GGA-PBEsol gives PdAu3Cu4Sn4 in I4mm an energy of mixing ΔE_mix (reference states: PdCuSn and AuCuSn, both in space group P4/nmm) of 1.408 meV/atom.